Computed values

compound; symmetry; theory; absorption of a small sphere in water (400 to 700 nm) [μm²/μm³]; absorption of a small sphere in water (700 to 1350 nm) [μm²/μm³]
VFeIrAl; F-43m, No. 216; r2SCAN; 10; 3.8
Mn5AuS8; F-43m, No. 216; r2SCAN; 16; 9.6